Compound & Symmetry & Case & Functional & Result \\
\hline
Fe$_{6}$AlSn & P4/mmm & neutral missing iron atom (next to 8 Fe), 32-atom supercell & GGA-PBEsol & average DOS within approximately ±0.4 eV of the Fermi level 0.894 states/eV per atom; spin polarisation of the electronic states near the Fermi level -36.46 %; total spin magnetic moment of the cell 46.72 μB; maximum spin magnetic moment on a single atom 2.612 μB \\
RaAl$_{2}$Te$_{4}$ & I422 & potassium atom occupying a radium lattice site, site fraction 1/4 & r²SCAN & a-axis length 8.827 Å; unit-cell parameter c 6.715 Å; mean dopant–neighbour distance over the 8 closest atoms 3.697 Å; change in cell volume per atom -0.715 % \\